First-principles data

Y3GaO6 [No. 36], at 10 GPa; DFT (r2SCAN); electron effective mass 0.52 electron masses